Relaxed structures from a DFT study of interstitial O near the interface of amorphous HfO2 on amorphous In2O3

They can include metastable forms and reference structures, such as a clean host or a free molecule. Learned potentials proposed many of the starting structures, and made any amorphous part.

A periodic cell (Hf40In52O159, charge +2), relaxed in r2SCAN:
251
Lattice="11 0 0 0 11 0 0 0 26.2338" pbc="T T T"
O 10.889 9.476 0.013
Hf 7.725 8.132 0.194
O 5.864 9.431 0.205
Hf 5.586 5.525 0.322
O 9.535 7.118 0.258
O 0.078 4.49 0.381
In 1.84 5.646 0.5
O 3.875 6.452 0.544
In 9.861 0.242 0.584
O 1.056 0.785 0.642
O 7.817 0.886 0.673
O 2.805 3.541 1.042
O 3.925 0.831 1.077
O 2.644 9.558 1.199
In 5.97 0.246 1.332
In 4.325 8.32 1.402
In 0.78 2.851 1.48
O 6.481 7.194 1.629
O 8.637 9.329 1.657
O 9.873 1.964 1.921
In 10.655 8.246 1.886
In 7.907 2.915 2.002
O 5.604 4.648 2.109
O 1.419 7.107 2.088
O 3.564 1.139 2.389
O 6.027 2.022 2.472
In 1.838 10.957 2.577
In 4.22 3.177 2.74
O 0.999 4.666 2.913
O 8.28 4.776 2.943
O 0.067 10.01 3.175
O 5.695 10.18 3.192
O 1.211 1.86 3.386
In 6.558 5.948 3.448
O 4.191 7.545 3.379
In 7.537 9.172 3.376
In 10.149 5.296 3.666
O 9.941 7.4 3.744
In 2.355 6.407 3.809
In 10.128 1.415 3.973
O 8.111 2.081 4.056
O 3.462 4.519 4.227
In 6.283 0.946 4.535
O 7.1 7.594 4.546
O 2.592 10.497 4.601
O 4.364 2.024 4.684
In 1.53 3.544 4.695
O 10.361 3.393 4.811
In 4.195 9.018 4.88
O 7.935 10.503 4.914
In 0.746 9.537 5.169
O 2.199 7.974 5.313
O 6.403 4.99 5.41
In 8.241 3.57 5.586
O 1.2 5.534 5.557
O 10.641 0.441 5.726
O 9.19 5.464 5.719
In 8.917 7.483 5.67
In 4.79 3.703 5.871
O 5.065 10.648 6.142
In 3.18 0.845 6.157
O 6.663 2.351 6.258
O 1.805 2.518 6.47
O 10.309 8.839 6.541
O 4.582 7.882 6.664
In 8.936 10.505 6.707
In 10.733 4.899 7.045
In 2.6 6.685 7.012
In 6.001 6.322 7.156
O 7.561 7.873 7.211
O 4.166 5.173 7.268
O 9.597 3.074 7.446
In 0.286 1.547 7.548
O 4.179 2.298 7.496
O 1.835 10.849 7.621
In 5.976 1.334 7.906
In 5.676 9.301 7.899
O 1.557 4.999 8.137
O 7.358 10.723 8.103
O 10.081 0.077 8.427
O 10.063 6.405 8.366
In 2.936 3.569 8.571
O 7.26 5.125 8.591
O 1.654 7.665 8.585
In 0.345 9.26 8.63
O 4.673 10.914 9.02
In 8.234 7.148 9.113
O 5.917 7.615 9.129
In 8.658 3.46 9.349
O 1.471 2.13 9.37
In 2.634 0.312 9.611
O 6.601 2.355 9.625
O 9.53 8.828 9.707
In 0.73 6.032 9.751
O 10.43 4.341 9.952
In 8.595 10.784 10.015
O 4.017 4.16 10.2
In 6.006 4.465 10.177
O 1.322 9.96 10.464
O 9.312 1.793 10.638
In 5.554 0.793 10.884
O 6.657 9.991 10.864
In 0.328 2.854 11.086
O 7.889 7.294 11.205
O 3.536 7.415 11.25
In 5.658 7.984 11.18
O 3.578 1.103 11.337
O 7.813 4.251 11.288
O 1.642 4.729 11.499
O 0.437 7.142 11.46
O 5.709 5.878 11.734
In 9.665 8.256 11.825
In 1.963 8.588 11.894
In 3.634 5.396 11.969
O 9.027 10.28 12.064
In 8.266 2.578 12.427
O 6.714 1.183 12.514
O 0.962 1.593 12.743
In 7.655 5.834 12.745
O 10.22 3.676 12.844
In 3.043 2.218 13.028
In 0.215 5.502 12.952
O 4.441 3.692 13.114
O 5.806 8.671 13.191
In 7.186 10.243 13.224
O 0.194 9.038 13.295
In 10.48 10.983 13.343
O 9.484 6.769 13.409
O 3.097 9.065 13.571
O 9.275 1.575 14.007
O 7.212 3.51 14.157
O 1.58 3.976 14.205
O 3.967 6.089 14.152
O 3.672 1.013 14.594
Hf 0.129 2.665 14.59
O 6.693 6.035 14.57
O 0.789 6.47 14.731
Hf 4.513 8.091 14.715
O 8.735 9.298 14.654
Hf 5.39 4.324 14.802
In 2.254 10.455 14.837
O 6.912 0.364 15.137
O 0.512 0.563 15.137
Hf 10.415 8.014 15.115
Hf 2.425 5.521 15.514
Hf 7.953 2.219 15.605
O 9.691 3.65 15.631
O 1.179 8.858 15.735
O 6.173 8.435 15.825
O 3.593 3.869 15.912
O 3.86 9.762 16.094
Hf 4.947 0.639 16.188
O 5.911 2.617 16.24
O 9.223 6.527 16.239
O 3.334 7.202 16.32
Hf 7.153 6.84 16.437
Hf 8.097 10.089 16.466
O 9.169 0.833 16.572
O 0.918 2.487 16.582
O 5.705 5.364 16.704
O 10.044 9.29 16.865
Hf 9.409 4.75 17.277
Hf 0.12 0.818 17.392
O 1.76 5.081 17.367
Hf 2.313 8.554 17.397
O 8.057 3.239 17.46
O 6.28 10.742 17.467
O 3.676 1.185 17.614
Hf 2.595 3.151 17.64
O 7.827 8.386 17.723
O 1.513 10.433 17.871
Hf 6.265 3.999 17.997
O 0.704 7.508 18.122
O 7.67 5.631 18.232
O 4.425 3.452 18.543
O 10.632 4.482 18.775
Hf 9.991 8.631 18.832
O 8.539 10.373 18.787
O 1.52 1.704 18.936
O 10.1 1.593 19.012
Hf 6.61 9.687 19.105
O 3.193 9.076 19.199
Hf 2.955 0.182 19.362
Hf 1.24 5.852 19.355
O 5.86 7.857 19.358
O 2.161 3.921 19.628
O 3.173 6.316 19.555
O 9.079 7.224 19.881
O 5 10.733 19.893
Hf 0.26 2.959 20.111
O 6.159 4.487 20.072
Hf 7.171 6.42 20.198
O 10.546 9.93 20.25
Hf 8.977 0.608 20.4
Hf 4.117 3.679 20.509
Hf 4.056 7.702 20.51
O 7.237 1.808 20.552
O 0.52 7.456 20.625
O 3.692 1.716 20.767
O 7.238 10.247 21.026
O 0.319 4.938 21.169
O 1.958 10.766 21.199
O 9.61 2.506 21.309
O 8.472 5.152 21.255
Hf 5.671 0.788 21.512
O 5.514 6.68 21.501
Hf 0.883 9.115 21.733
Hf 7.489 3.504 21.781
Hf 9.933 6.547 21.825
O 1.119 2.488 21.971
O 3.24 4.766 21.96
O 7.847 7.604 21.981
O 5.413 2.868 22.123
O 2.817 8.088 22.054
O 9.367 0.139 22.349
O 10.052 8.542 22.639
O 4.29 10.931 22.698
Hf 2.5 1.068 22.786
Hf 8.087 9.579 22.86
Hf 1.359 4.466 22.991
Hf 10.278 1.811 23.244
O 6.507 4.809 23.158
O 0.703 6.483 23.185
O 6.832 0.332 23.448
Hf 6.531 6.828 23.361
O 8.256 2.8 23.465
Hf 4.502 4.439 23.566
O 6.184 8.853 23.599
O 3.051 2.848 23.749
O 0.846 0.616 23.807
O 1.193 9.051 23.837
O 9.26 6.287 23.887
O 10.794 3.683 23.972
O 4.598 6.464 23.967
Hf 2.655 7.327 24.014
O 2.534 5.23 24.513
Hf 5.058 10.32 24.489
Hf 10.503 7.88 24.674
O 3.157 0.443 24.827
O 8.597 9.008 24.789
O 9.416 1.141 24.978
Hf 7.495 1.801 25.036
O 3.545 8.932 24.972
In 9.466 4.759 25.327
O 6.912 6.555 25.403
O 5.571 1.134 25.487
O 5.031 3.925 25.474
O 1.29 7.347 25.603
Hf 1.809 10.104 25.563
In 3.634 2.307 25.742
O 7.888 3.604 26.15

A periodic cell (Hf40In52O159, charge +2), relaxed in r2SCAN:
251
Lattice="11 0 0 0 11 0 0 0 26.2338" pbc="T T T"
Hf 7.729 8.079 0.221
O 9.55 7.106 0.254
O 5.842 9.343 0.264
O 0.039 4.518 0.405
Hf 5.709 5.433 0.363
In 1.862 5.629 0.442
O 3.972 6.362 0.513
In 9.848 0.248 0.595
O 1.038 0.767 0.636
O 7.823 0.908 0.702
O 2.758 3.668 0.984
O 2.41 9.414 1.192
In 4.181 8.282 1.252
In 6.048 0.144 1.419
O 3.511 1.478 1.531
In 0.792 2.876 1.459
O 6.675 6.999 1.629
O 8.64 9.356 1.637
O 3.952 0.179 1.839
O 9.909 1.971 1.921
In 10.698 8.281 1.862
In 7.911 2.868 2.045
O 1.455 7.106 2.052
O 5.655 4.558 2.158
O 6.044 1.938 2.532
In 1.895 10.991 2.564
In 4.241 3.122 2.749
O 1.018 4.729 2.924
O 8.298 4.665 3.103
O 0.089 10.055 3.183
O 1.336 1.891 3.33
O 4.206 7.577 3.266
O 5.851 10.103 3.318
In 7.709 9.092 3.439
In 6.597 5.906 3.482
In 10.175 5.329 3.68
O 9.887 7.443 3.7
In 2.409 6.409 3.787
In 10.217 1.377 3.955
O 8.182 1.978 4.059
O 3.492 4.514 4.209
O 2.665 10.504 4.55
In 6.348 0.886 4.572
O 4.358 1.99 4.634
O 7.124 7.548 4.598
In 1.561 3.563 4.694
O 10.412 3.369 4.764
In 4.306 9.022 4.808
O 8.028 10.437 4.97
In 0.819 9.55 5.168
O 2.263 7.979 5.271
O 6.431 4.967 5.433
In 8.286 3.556 5.512
O 1.218 5.551 5.556
O 10.729 0.441 5.729
O 9.249 5.456 5.715
In 8.962 7.472 5.734
In 4.817 3.677 5.847
In 3.216 0.837 6.142
O 5.117 10.666 6.149
O 6.695 2.34 6.222
O 1.847 2.529 6.462
O 10.381 8.831 6.54
O 4.635 7.891 6.615
In 9.016 10.509 6.736
In 2.628 6.692 6.989
In 10.761 4.89 7.073
O 4.184 5.17 7.24
In 6.022 6.316 7.154
O 7.588 7.876 7.244
O 9.621 3.058 7.417
In 0.334 1.554 7.549
O 4.22 2.3 7.471
O 1.885 10.846 7.597
In 6.014 1.328 7.884
In 5.719 9.294 7.889
O 1.591 5.005 8.136
O 7.405 10.729 8.111
O 10.142 0.075 8.445
O 10.093 6.436 8.351
In 2.97 3.57 8.549
O 7.283 5.129 8.592
O 1.699 7.66 8.579
In 0.371 9.234 8.639
O 4.707 10.915 9.002
In 8.256 7.134 9.133
O 5.909 7.606 9.128
In 8.67 3.448 9.326
O 1.509 2.127 9.364
In 2.664 0.299 9.592
O 6.622 2.362 9.605
O 9.547 8.829 9.716
In 0.754 6.031 9.751
O 10.459 4.32 9.891
In 8.617 10.782 10.019
O 4.035 4.16 10.193
In 6.024 4.472 10.176
O 1.351 9.954 10.455
O 9.323 1.791 10.632
In 5.58 0.786 10.861
O 6.67 9.98 10.863
In 0.34 2.864 11.074
O 7.893 7.29 11.213
In 5.663 7.981 11.183
O 3.603 1.081 11.323
O 7.834 4.261 11.275
O 3.539 7.412 11.261
O 1.642 4.733 11.497
O 0.439 7.144 11.458
O 5.715 5.872 11.745
In 9.667 8.259 11.834
In 1.968 8.589 11.903
In 3.636 5.395 11.965
O 9.025 10.285 12.071
In 8.269 2.587 12.415
O 6.718 1.19 12.504
O 0.97 1.609 12.742
O 10.219 3.683 12.827
In 7.659 5.828 12.76
In 3.057 2.193 13
In 0.217 5.511 12.963
O 4.413 3.698 13.121
O 5.803 8.676 13.194
In 7.178 10.249 13.226
In 10.475 -0.001 13.342
O 0.189 9.052 13.295
O 9.484 6.778 13.42
O 3.096 9.08 13.577
O 9.264 1.591 14.006
O 7.193 3.535 14.138
O 1.54 4.019 14.225
O 3.969 6.099 14.164
O 3.654 1.026 14.598
Hf 0.116 2.681 14.593
O 6.694 6.055 14.584
O 0.785 6.508 14.73
Hf 4.512 8.11 14.725
O 8.723 9.313 14.667
Hf 5.37 4.351 14.801
In 2.241 10.465 14.842
O 6.886 0.381 15.139
O 0.496 0.575 15.135
Hf 10.41 8.042 15.125
Hf 2.411 5.543 15.519
Hf 7.928 2.244 15.592
O 9.671 3.676 15.619
O 1.17 8.873 15.735
O 6.164 8.462 15.846
O 3.568 3.886 15.918
O 3.85 9.782 16.096
Hf 4.925 0.652 16.193
O 5.889 2.642 16.232
O 9.22 6.563 16.257
O 3.321 7.222 16.329
Hf 7.139 6.867 16.446
Hf 8.072 10.111 16.473
O 9.129 0.867 16.576
O 0.881 2.486 16.592
O 5.681 5.391 16.706
O 10.044 9.393 16.881
Hf 9.393 4.768 17.27
Hf 0.077 0.805 17.392
O 8.033 3.265 17.447
O 1.72 5.092 17.363
Hf 2.278 8.56 17.399
O 6.25 10.758 17.48
O 3.656 1.204 17.623
Hf 2.562 3.16 17.634
O 7.843 8.409 17.743
O 1.508 10.453 17.864
Hf 6.237 4.018 17.989
O 0.656 7.524 18.118
O 7.648 5.647 18.232
O 4.395 3.472 18.54
O 10.598 4.483 18.779
Hf 9.927 8.65 18.807
O 8.491 10.408 18.815
O 1.488 1.709 18.945
O 10.069 1.593 19.031
Hf 6.578 9.71 19.12
O 3.162 9.095 19.198
Hf 1.204 5.858 19.346
O 5.838 7.873 19.339
Hf 2.921 0.197 19.359
O 3.136 6.328 19.536
O 2.129 3.928 19.627
O 9.054 7.232 19.892
O 4.964 10.744 19.918
Hf 0.229 2.961 20.114
O 6.137 4.49 20.069
Hf 7.147 6.428 20.189
O 10.511 9.932 20.241
Hf 8.943 0.622 20.425
Hf 4.092 3.69 20.504
Hf 4.028 7.713 20.485
O 7.204 1.818 20.59
O 0.504 7.446 20.627
O 3.671 1.727 20.781
O 7.192 10.27 21.064
O 0.284 4.934 21.173
O 1.928 10.786 21.212
O 9.579 2.515 21.337
O 8.441 5.16 21.255
Hf 5.624 0.805 21.529
O 5.484 6.69 21.469
Hf 0.848 9.12 21.702
Hf 7.456 3.523 21.806
Hf 9.906 6.549 21.816
O 1.087 2.485 21.984
O 3.202 4.76 21.954
O 7.811 7.619 21.994
O 2.797 8.117 22.03
O 5.382 2.886 22.137
O 9.337 0.145 22.379
O 10.025 8.543 22.63
Hf 2.464 1.083 22.804
O 4.26 10.973 22.763
Hf 8.062 9.579 22.882
Hf 1.33 4.469 22.984
O 6.468 4.844 23.147
O 0.699 6.493 23.168
Hf 10.239 1.825 23.27
Hf 6.457 6.866 23.343
O 6.788 0.372 23.546
O 8.213 2.829 23.511
Hf 4.47 4.454 23.565
O 6.139 8.893 23.603
O 3.033 2.845 23.762
O 1.169 9.063 23.806
O 0.825 0.63 23.857
O 9.275 6.27 23.886
O 4.532 6.496 23.89
O 10.779 3.686 23.992
Hf 2.622 7.339 23.975
O 2.517 5.236 24.496
Hf 5.03 10.339 24.547
Hf 10.478 7.862 24.659
O 8.567 8.975 24.785
O 3.145 0.45 24.924
O 9.371 1.184 25.009
O 3.514 8.928 25.016
Hf 7.436 1.808 25.073
In 9.437 4.754 25.343
O 5.065 3.888 25.442
O 6.875 6.565 25.36
Hf 1.732 10.113 25.515
O 1.28 7.351 25.585
O 5.52 1.083 25.683
In 3.638 2.322 25.764
O 7.811 3.669 26.213
O 10.837 9.479 26.21

A periodic cell (Hf40In52O159, charge +2), relaxed in r2SCAN:
251
Lattice="11 0 0 0 11 0 0 0 26.2338" pbc="T T T"
Hf 7.729 8.079 0.221
O 9.549 7.107 0.254
O 5.842 9.344 0.264
O 0.038 4.518 0.405
Hf 5.706 5.435 0.363
In 1.861 5.63 0.442
O 3.97 6.364 0.513
In 9.849 0.25 0.595
O 1.038 0.768 0.636
O 7.823 0.907 0.702
O 2.759 3.669 0.984
O 2.408 9.415 1.192
In 4.18 8.284 1.251
In 6.048 0.145 1.419
O 3.511 1.479 1.532
In 0.792 2.877 1.459
O 6.671 7.002 1.628
O 8.639 9.355 1.638
O 3.952 0.18 1.84
O 9.909 1.972 1.92
In 10.697 8.282 1.862
In 7.912 2.87 2.045
O 1.453 7.107 2.051
O 5.655 4.559 2.157
O 6.044 1.939 2.532
In 1.895 10.993 2.563
In 4.24 3.124 2.749
O 1.019 4.731 2.924
O 8.299 4.669 3.098
O 0.088 10.057 3.182
O 1.336 1.892 3.33
O 4.204 7.58 3.265
O 5.851 10.106 3.319
In 7.707 9.095 3.44
In 6.598 5.907 3.481
In 10.176 5.331 3.68
O 9.891 7.445 3.702
In 2.409 6.411 3.786
In 10.216 1.378 3.954
O 8.182 1.982 4.058
O 3.492 4.516 4.209
O 2.665 10.505 4.549
In 6.347 0.889 4.572
O 4.358 1.992 4.633
O 7.125 7.549 4.597
In 1.561 3.565 4.694
O 10.412 3.37 4.762
In 4.306 9.024 4.808
O 8.028 10.44 4.97
In 0.818 9.552 5.167
O 2.263 7.981 5.271
O 6.432 4.968 5.432
In 8.287 3.556 5.513
O 1.217 5.553 5.556
O 10.729 0.443 5.729
O 9.248 5.457 5.715
In 8.963 7.473 5.734
In 4.817 3.679 5.847
In 3.215 0.839 6.142
O 6.695 2.342 6.222
O 5.117 10.669 6.15
O 1.846 2.531 6.462
O 10.381 8.834 6.541
O 4.635 7.893 6.615
In 9.015 10.51 6.737
In 2.627 6.694 6.989
In 10.761 4.892 7.074
O 4.184 5.172 7.239
In 6.022 6.319 7.152
O 7.588 7.878 7.243
O 9.62 3.06 7.416
In 0.334 1.555 7.548
O 4.22 2.302 7.47
O 1.885 10.848 7.598
In 6.014 1.33 7.883
In 5.718 9.297 7.889
O 1.591 5.008 8.135
O 7.405 10.731 8.111
O 10.142 0.077 8.445
O 10.093 6.439 8.351
In 2.97 3.572 8.549
O 7.282 5.131 8.591
O 1.7 7.663 8.58
In 0.371 9.237 8.639
O 4.707 10.917 9.003
In 8.255 7.136 9.132
O 5.91 7.609 9.128
In 8.669 3.449 9.326
O 1.509 2.13 9.364
In 2.664 0.301 9.593
O 6.622 2.364 9.605
O 9.547 8.832 9.716
In 0.754 6.033 9.751
O 10.459 4.322 9.888
In 8.616 10.784 10.019
O 4.035 4.161 10.192
In 6.024 4.475 10.175
O 1.35 9.957 10.456
O 9.323 1.793 10.633
In 5.58 0.788 10.861
O 6.67 9.982 10.864
In 0.34 2.866 11.073
O 7.893 7.292 11.213
In 5.663 7.983 11.183
O 3.603 1.083 11.323
O 7.835 4.263 11.274
O 3.539 7.414 11.261
O 1.642 4.735 11.496
O 0.439 7.146 11.458
O 5.716 5.874 11.745
In 9.666 8.26 11.835
In 1.968 8.591 11.903
In 3.636 5.397 11.964
O 9.025 10.287 12.072
In 8.27 2.589 12.414
O 6.718 1.192 12.504
O 0.97 1.611 12.741
O 10.219 3.685 12.826
In 7.659 5.83 12.76
In 3.057 2.196 13.001
In 0.217 5.512 12.963
O 4.414 3.7 13.12
O 5.802 8.678 13.194
In 7.178 10.251 13.226
In 10.479 0.003 13.336
O 0.189 9.054 13.295
O 9.484 6.779 13.42
O 3.095 9.082 13.576
O 9.264 1.592 14.005
O 7.193 3.538 14.137
O 1.541 4.018 14.224
O 3.969 6.1 14.163
O 3.654 1.028 14.598
Hf 0.116 2.682 14.593
O 6.694 6.058 14.584
O 0.785 6.508 14.729
Hf 4.511 8.111 14.725
O 8.72 9.311 14.67
Hf 5.37 4.353 14.801
In 2.241 10.467 14.843
O 6.886 0.382 15.139
O 0.495 0.576 15.133
Hf 10.409 8.043 15.125
Hf 2.411 5.544 15.519
Hf 7.928 2.245 15.591
O 9.671 3.678 15.618
O 1.17 8.874 15.734
O 6.162 8.463 15.847
O 3.568 3.887 15.918
O 3.85 9.783 16.096
Hf 4.926 0.653 16.193
O 5.889 2.643 16.231
O 9.221 6.565 16.257
O 3.321 7.223 16.328
Hf 7.139 6.869 16.446
Hf 8.072 10.113 16.473
O 9.129 0.869 16.575
O 0.88 2.486 16.592
O 5.681 5.392 16.705
O 10.046 9.399 16.882
Hf 9.393 4.769 17.269
Hf 0.077 0.804 17.392
O 8.033 3.267 17.446
O 1.72 5.092 17.362
Hf 2.277 8.561 17.398
O 6.251 10.759 17.48
O 3.657 1.204 17.623
Hf 2.561 3.16 17.634
O 7.844 8.41 17.742
O 1.51 10.454 17.863
Hf 6.237 4.019 17.988
O 0.656 7.524 18.117
O 7.648 5.649 18.232
O 4.395 3.473 18.539
O 10.598 4.484 18.778
Hf 9.927 8.651 18.806
O 8.491 10.409 18.815
O 1.488 1.709 18.945
O 10.069 1.594 19.031
Hf 6.577 9.71 19.12
O 3.161 9.095 19.198
Hf 1.204 5.859 19.346
O 5.838 7.873 19.338
Hf 2.921 0.197 19.359
O 3.136 6.329 19.536
O 2.129 3.928 19.626
O 9.052 7.233 19.892
O 4.963 10.743 19.918
Hf 0.229 2.962 20.114
O 6.137 4.49 20.069
Hf 7.146 6.428 20.189
O 10.511 9.932 20.24
Hf 8.943 0.623 20.425
Hf 4.092 3.69 20.503
Hf 4.028 7.714 20.485
O 7.203 1.818 20.59
O 0.503 7.447 20.626
O 3.671 1.727 20.78
O 7.191 10.27 21.064
O 0.284 4.935 21.172
O 1.928 10.786 21.212
O 9.579 2.516 21.337
O 8.441 5.16 21.255
Hf 5.624 0.806 21.529
O 5.484 6.692 21.469
Hf 0.848 9.121 21.702
Hf 7.456 3.524 21.806
Hf 9.905 6.55 21.816
O 1.087 2.485 21.984
O 3.202 4.76 21.954
O 7.811 7.619 21.994
O 2.796 8.117 22.03
O 5.382 2.887 22.137
O 9.337 0.146 22.378
O 10.025 8.543 22.63
Hf 2.463 1.083 22.804
O 4.26 10.973 22.762
Hf 8.061 9.579 22.882
Hf 1.329 4.47 22.983
O 6.468 4.844 23.146
O 0.699 6.494 23.168
Hf 10.239 1.825 23.27
Hf 6.457 6.867 23.344
O 6.788 0.372 23.545
O 8.213 2.829 23.51
Hf 4.469 4.454 23.565
O 6.139 8.893 23.603
O 3.033 2.845 23.762
O 1.169 9.063 23.806
O 0.825 0.63 23.857
O 9.275 6.27 23.886
O 4.531 6.496 23.89
O 10.778 3.686 23.991
Hf 2.622 7.339 23.974
O 2.516 5.237 24.496
Hf 5.03 10.339 24.547
Hf 10.477 7.863 24.659
O 8.566 8.974 24.785
O 3.144 0.45 24.923
O 9.371 1.184 25.008
O 3.513 8.928 25.016
Hf 7.436 1.808 25.073
In 9.437 4.755 25.342
O 5.064 3.889 25.442
O 6.876 6.565 25.361
Hf 1.732 10.113 25.515
O 1.279 7.351 25.584
O 5.52 1.084 25.683
In 3.638 2.322 25.764
O 7.812 3.667 26.212
O 10.836 9.48 26.209

A periodic cell (Hf40In52O159), relaxed in r2SCAN:
251
Lattice="11 0 0 0 11 0 0 0 26.2338" pbc="T T T"
O 9.531 7.123 0.231
Hf 7.751 8.137 0.193
O 5.932 9.45 0.239
Hf 5.685 5.367 0.317
O 10.991 4.53 0.388
In 1.832 5.648 0.488
O 3.984 6.349 0.529
In 9.839 0.23 0.621
O 1.101 0.737 0.635
O 7.725 0.908 0.749
O 2.698 3.68 0.973
O 2.338 8.921 1.116
O 3.333 10.068 1.173
In 5.729 0.339 1.416
In 4.527 8.184 1.363
In 0.76 2.922 1.477
O 3.799 1.372 1.633
O 8.703 9.365 1.645
O 6.578 7.17 1.667
O 9.918 1.953 1.915
In 10.729 8.334 1.886
In 7.943 2.856 2.054
O 5.657 4.587 2.139
O 1.262 6.959 2.11
In 2.135 0.202 2.533
O 6.125 2.003 2.678
In 4.23 3.103 2.729
O 0.982 4.595 2.945
O 8.329 4.714 3.021
O 0.274 10.127 3.082
O 5.704 10.158 3.241
O 4.213 7.534 3.337
In 7.571 9.153 3.343
O 1.348 1.933 3.365
In 6.607 5.912 3.469
In 10.207 5.377 3.635
O 9.907 7.495 3.722
In 2.386 6.422 3.758
In 10.283 1.45 3.969
O 8.261 2.008 4.113
O 3.514 4.527 4.184
O 7.095 7.596 4.543
O 2.719 10.552 4.53
In 6.368 0.927 4.586
O 4.351 2.002 4.672
In 1.593 3.591 4.717
In 4.281 9.034 4.828
O 10.438 3.412 4.883
O 7.961 10.423 4.94
In 0.821 9.578 5.066
O 2.261 8.027 5.254
O 6.444 4.988 5.429
In 8.311 3.578 5.547
O 1.255 5.603 5.537
O 10.74 0.451 5.715
O 9.225 5.509 5.663
In 8.938 7.533 5.671
In 4.824 3.7 5.836
In 3.233 0.854 6.167
O 6.706 2.365 6.239
O 5.132 10.676 6.167
O 1.864 2.547 6.488
O 10.386 8.874 6.489
O 4.622 7.908 6.631
In 9.013 10.535 6.689
In 10.749 4.925 6.999
In 2.619 6.724 6.973
O 4.174 5.19 7.224
In 6.015 6.332 7.156
O 7.58 7.894 7.211
In 0.332 1.582 7.549
O 4.237 2.328 7.491
O 9.625 3.091 7.462
O 1.897 10.878 7.617
In 6.024 1.353 7.903
In 5.729 9.316 7.886
O 1.56 5.008 8.112
O 7.418 10.748 8.094
O 10.077 6.441 8.3
O 10.137 0.093 8.417
In 2.96 3.596 8.537
O 7.277 5.134 8.594
O 1.702 7.681 8.568
In 0.385 9.261 8.591
O 4.71 10.934 9.019
In 8.273 7.148 9.096
O 5.928 7.622 9.114
O 1.506 2.15 9.373
In 8.7 3.488 9.359
In 2.666 0.33 9.614
O 6.628 2.365 9.634
In 0.706 6.052 9.701
O 9.568 8.844 9.694
O 10.452 4.36 10.003
In 8.625 10.791 10.007
O 4.036 4.193 10.172
In 6.029 4.468 10.179
O 1.352 9.966 10.446
O 9.332 1.792 10.641
In 5.577 0.795 10.886
O 6.675 9.987 10.852
In 0.355 2.868 11.096
O 7.919 7.293 11.186
In 5.676 7.989 11.169
O 3.599 1.121 11.349
O 7.832 4.254 11.299
O 3.568 7.423 11.256
O 0.463 7.139 11.44
O 1.673 4.716 11.535
O 5.734 5.883 11.734
In 9.691 8.256 11.81
In 1.994 8.589 11.874
In 3.653 5.411 11.958
O 9.036 10.274 12.064
In 8.279 2.578 12.43
O 6.732 1.179 12.518
O 0.96 1.583 12.746
In 7.669 5.85 12.746
O 10.227 3.672 12.874
In 0.223 5.501 12.938
In 3.034 2.243 13.042
O 4.455 3.699 13.112
O 5.833 8.661 13.194
In 7.197 10.242 13.227
O 0.208 9.04 13.286
In 10.488 10.986 13.334
O 9.501 6.784 13.404
O 3.125 9.082 13.554
O 9.268 1.566 14.018
O 7.207 3.508 14.161
O 1.598 3.934 14.224
O 3.979 6.089 14.158
O 3.652 1.022 14.602
Hf 0.121 2.658 14.607
O 6.713 6.038 14.579
O 0.783 6.444 14.73
Hf 4.524 8.099 14.718
O 8.748 9.3 14.678
Hf 5.395 4.335 14.799
In 2.247 10.443 14.826
O 6.894 0.36 15.147
O 0.5 0.551 15.14
Hf 10.444 8.033 15.126
Hf 2.429 5.516 15.516
Hf 7.933 2.22 15.607
O 9.682 3.652 15.642
O 1.2 8.841 15.713
O 6.171 8.441 15.849
O 3.592 3.868 15.925
O 3.861 9.764 16.083
Hf 4.927 0.633 16.192
O 5.898 2.618 16.246
O 9.234 6.552 16.261
O 3.342 7.192 16.329
Hf 7.15 6.853 16.444
Hf 8.085 10.087 16.483
O 9.132 0.851 16.59
O 0.886 2.455 16.604
O 5.697 5.375 16.704
O 10.057 9.407 16.904
Hf 9.395 4.755 17.278
Hf 0.081 0.767 17.399
O 1.733 5.069 17.361
Hf 2.274 8.535 17.377
O 8.037 3.248 17.462
O 6.251 10.735 17.48
O 3.661 1.184 17.622
Hf 2.566 3.134 17.639
O 7.848 8.385 17.754
O 1.524 10.428 17.866
Hf 6.239 4.001 17.994
O 0.659 7.496 18.113
O 7.651 5.63 18.237
O 4.397 3.458 18.544
O 10.605 4.463 18.778
Hf 9.926 8.632 18.807
O 8.481 10.391 18.822
O 10.075 1.566 19.039
O 1.492 1.681 18.951
Hf 6.573 9.682 19.117
O 3.166 9.051 19.192
O 5.838 7.843 19.349
Hf 2.92 0.163 19.363
Hf 1.205 5.837 19.353
O 2.126 3.902 19.625
O 3.147 6.276 19.561
O 9.063 7.196 19.893
O 4.958 10.718 19.904
Hf 0.234 2.936 20.124
O 6.137 4.468 20.075
Hf 7.15 6.404 20.199
O 10.508 9.909 20.244
Hf 8.933 0.608 20.428
Hf 4.09 3.673 20.513
Hf 4.032 7.678 20.491
O 7.196 1.801 20.593
O 0.511 7.428 20.629
O 3.678 1.707 20.764
O 7.175 10.247 21.057
O 0.281 4.916 21.169
O 1.934 10.755 21.206
O 9.57 2.499 21.339
O 8.426 5.137 21.284
Hf 5.606 0.78 21.523
O 5.488 6.652 21.485
Hf 0.856 9.099 21.718
Hf 7.445 3.492 21.828
Hf 9.903 6.533 21.823
O 1.088 2.476 21.982
O 3.191 4.715 21.973
O 7.804 7.597 21.983
O 2.797 8.071 22.029
O 5.366 2.859 22.145
O 9.312 0.13 22.375
O 10.025 8.53 22.627
O 4.261 10.931 22.737
Hf 2.449 1.052 22.832
Hf 8.041 9.559 22.872
Hf 1.311 4.443 23
O 6.457 4.785 23.201
O 0.666 6.467 23.174
Hf 10.216 1.8 23.284
Hf 6.477 6.808 23.36
O 6.788 0.323 23.546
O 8.187 2.775 23.519
Hf 4.435 4.386 23.605
O 6.147 8.837 23.606
O 0.781 0.615 23.812
O 2.991 2.807 23.815
O 1.189 9.051 23.816
O 9.222 6.277 23.876
O 4.551 6.432 23.919
O 10.737 3.676 23.981
Hf 2.638 7.305 23.978
O 2.503 5.218 24.494
Hf 5.028 10.298 24.538
Hf 10.483 7.865 24.659
O 8.579 9.001 24.775
O 3.11 0.4 24.853
O 3.556 8.876 24.949
O 9.354 1.161 25.042
Hf 7.411 1.769 25.105
In 9.4 4.766 25.34
O 6.878 6.57 25.408
O 4.989 3.83 25.49
O 5.467 1.094 25.612
O 1.273 7.325 25.566
Hf 1.802 10.014 25.599
In 3.518 2.213 25.882
O 7.771 3.665 26.203
O 10.845 9.475 26.187
